Computed values

formula  case  method  remark  result
TS1 for In-O cleavage of In(OH)2(H2O)-OIn(OH)2(H2O) (In2O3 cluster model) by aqueous Cl⁻  3 further explicit waters, etchant at 1 mol/L, a path on which the metal first binds the new group; at this point: In-Cl forms  ωB97M-V/SMD//B3LYP-D4  -  Wiberg bond index of the In–O bond to the leaving group 0.38; IAO charge on the central In atom 1.51 e; IAO charge on the leaving O -0.91 e; WBI of the forming In–Cl bond 0.24
first transition state in the aqueous cleavage of the In-O bond of In(OH)2(H2O)-OGa(OH)2(H2O) (a cluster model of an oxide of In, Ga, Zn or Sn, such as IGZO or ITO) by HCl  3 further explicit waters, etchant at 1 mol/L, its parts already together, a path on which the metal first binds the new group; at this point: In-Cl forms  ωB97M-V/SMD//B3LYP-D4  -  Wiberg bond index of the In–O bond to the leaving group 0.36; IAO charge on the central In atom 1.59 e; IAO charge on the leaving O -0.85 e; WBI of the forming In–Cl bond 0.19
transition state in the aqueous cleavage of the In-O bond of In(OH)2(H2O)-OSn(OH)3 (a cluster model of an oxide of In, Ga, Zn or Sn, such as IGZO or ITO) by OH⁻  3 further explicit waters, etchant at 1 mol/L, hydrolysis; at this point: In-O breaks  ωB97M-V/SMD//B3LYP-D4  -  Wiberg bond index of the In–O bond to the leaving group 0.06; IAO charge on the central In atom 1.59 e; IAO charge on the leaving O -0.92 e
TS2 for In–O bond cleavage in In(OH)2(H2O)-OIn(OH)2(H2O) (In2O3 cluster model) by aqueous H2PO4⁻  3 further explicit waters, etchant at 1 mol/L, a path on which the metal first binds the new group; at this point: In-O forms and H transfer  ωB97M-V/SMD//B3LYP-D4  -  Wiberg bond index of the In–O bond to the leaving group 0.35; IAO charge on the central In atom 1.53 e; IAO charge on the leaving O -0.91 e; WBI of the forming In–O bond 0.23
TS2 (In(OH)2(H2O)-OIn(OH)2(H2O) + HCl, In–O cleavage, In2O3 cluster model, aq.)  3 further explicit waters, etchant at 1 mol/L, its parts already together, a path on which the metal first binds the new group; at this point: In-O breaks and H transfer  ωB97M-V/SMD//B3LYP-D4  -  Wiberg bond index of the In–O bond to the leaving group 0.09; IAO charge on the central In atom 1.45 e; IAO charge on the leaving O -0.92 e
third transition state in the aqueous cleavage of the In-O bond of In(OH)2(H2O)-OIn(OH)2(H2O) (a cluster model of In2O3) by H2O2 (keeping its O-O bond)  3 further explicit waters, etchant at 1 mol/L, a path on which the metal first binds the new group; at this point: In-O breaks  ωB97M-V/SMD//B3LYP-D4  -  Wiberg bond index of the In–O bond to the leaving group 0.08; IAO charge on the central In atom 1.59 e; IAO charge on the leaving O -0.92 e
first transition state in the aqueous cleavage of the In-O bond of In(OH)2(H2O)-OGa(OH)2(H2O) (a cluster model of an oxide of In, Ga, Zn or Sn, such as IGZO or ITO) by HF2⁻  3 further explicit waters, etchant at 1 mol/L, a path on which the metal first binds the new group; at this point: In-F forms and In-O breaks  ωB97M-V/SMD//B3LYP-D4  -  Wiberg bond index of the In–O bond to the leaving group 0.31; IAO charge on the central In atom 1.57 e; IAO charge on the leaving O -0.88 e; WBI of the forming In–F bond 0.15
second intermediate in the aqueous cleavage of the In-O bond of In(OH)2(H2O)-OGa(OH)2(H2O) (a cluster model of an oxide of In, Ga, Zn or Sn, such as IGZO or ITO) by H2O2 (keeping its O-O bond)  3 further explicit waters, etchant at 1 mol/L, a path on which the metal first binds the new group; at this point: with the bond whole and a new group other than water on the metal  ωB97M-V/SMD//B3LYP-D4  -  Wiberg bond index of the In–O bond to the leaving group 0.33; IAO charge on the central In atom 1.58 e; IAO charge on the leaving O -0.86 e
aqueous In–O cleavage intermediate of In(OH)2(H2O)-OIn(OH)2(H2O) (cluster model for In2O3) with HBr as the attacking reagent  3 further explicit waters, etchant at 1 mol/L, its parts already together, a path on which the metal first binds the new group; at this point: with the bond whole and a new group other than water on the metal  ωB97M-V/SMD//B3LYP-D4  a structure keeps a stray imaginary mode  Wiberg bond index of the In–O bond to the leaving group 0.34; IAO charge on the central In atom 1.40 e; IAO charge on the leaving O -0.90 e; Wiberg bond index of the newly formed In–Br bond 0.65
the first intermediate in the aqueous cleavage of the In-O bond of In(OH)2(H2O)-OIn(OH)2(H2O) (a cluster model of In2O3) by oxalic acid  3 further explicit waters, etchant at 1 mol/L, a path on which the metal first binds the new group; at this point: with the bond whole and a new group other than water on the metal  ωB97M-V/SMD//B3LYP-D4  -  Wiberg bond index of the In–O bond to the leaving group 0.35; IAO charge on the central In atom 1.59 e; IAO charge on the leaving O -0.87 e
second transition state in the aqueous cleavage of the In-O bond of [In(OH)3-OSi(OH)3]⁻ (a cluster model of a silicate of In) by F⁻  3 further explicit waters, etchant at 1 mol/L, a path on which the metal first binds the new group; at this point: 2 H transfers  ωB97M-V/SMD//B3LYP-D4  continuum solvation is poor at so high a charge  Wiberg bond index of the In–O bond to the leaving group 0.18; IAO charge on the central In atom 1.53 e; IAO charge on the leaving O -0.92 e
second transition state in the aqueous cleavage of the In-O bond of In(OH)2(H2O)-OIn(OH)2(H2O) (a cluster model of In2O3) by oxalic acid  3 further explicit waters, etchant at 1 mol/L, a path on which the metal first binds the new group; at this point: In-O forms  ωB97M-V/SMD//B3LYP-D4  -  Wiberg bond index of the In–O bond to the leaving group 0.36; IAO charge on the central In atom 1.59 e; IAO charge on the leaving O -0.89 e; WBI of the forming In–O bond 0.05
first intermediate in the aqueous cleavage of the In-O bond of In(OH)2(H2O)-OGa(OH)2(H2O) (a cluster model of an oxide of In, Ga, Zn or Sn, such as IGZO or ITO) by H3PO4  3 further explicit waters, etchant at 1 mol/L, a path on which the metal first binds the new group; at this point: with the bond whole and a new group other than water on the metal  ωB97M-V/SMD//B3LYP-D4  -  Wiberg bond index of the In–O bond to the leaving group 0.38; IAO charge on the central In atom 1.60 e; IAO charge on the leaving O -0.86 e
first transition state in the aqueous cleavage of the In-O bond of In(OH)2(H2O)-OSn(OH)3 (a cluster model of an oxide of In, Ga, Zn or Sn, such as IGZO or ITO) by H2O2 (keeping its O-O bond)  3 further explicit waters, etchant at 1 mol/L, a path on which the metal first binds the new group; at this point: In-O forms  ωB97M-V/SMD//B3LYP-D4  -  Wiberg bond index of the In–O bond to the leaving group 0.38; IAO charge on the central In atom 1.59 e; IAO charge on the leaving O -0.87 e; WBI of the forming In–O bond 0.09
third transition state in the aqueous cleavage of the In-O bond of In(OH)2(H2O)-OIn(OH)2(H2O) (a cluster model of In2O3) by NH2OH (by its O)  3 further explicit waters, etchant at 1 mol/L, a path on which the metal first binds the new group; at this point: In-O breaks  ωB97M-V/SMD//B3LYP-D4  -  Wiberg bond index of the In–O bond to the leaving group 0.07; IAO charge on the central In atom 1.56 e; IAO charge on the leaving O -0.92 e
first transition state in the aqueous cleavage of the In-O bond of [In(OH)3-OSi(OH)3]⁻ (a cluster model of a silicate of In) by HF with H3O⁺  3 further explicit waters, etchant at 1 mol/L, its parts already together, a path on which the metal first binds the new group; at this point: In-F forms  ωB97M-V/SMD//B3LYP-D4  -  Wiberg bond index of the In–O bond to the leaving group 0.53; IAO charge on the central In atom 1.60 e; IAO charge on the leaving O -1.07 e; WBI of the forming In–F bond 0.10
the second intermediate in the aqueous cleavage of the In-O bond of [In(OH)3-OSi(OH)3]⁻ (a cluster model of a silicate of In) by H2O2 (keeping its O-O bond)  3 further explicit waters, etchant at 1 mol/L, a path on which the metal first binds the new group; at this point: with the bond whole and a new group other than water on the metal  ωB97M-V/SMD//B3LYP-D4  -  Wiberg bond index of the In–O bond to the leaving group 0.23; IAO charge on the central In atom 1.56 e; IAO charge on the leaving O -0.89 e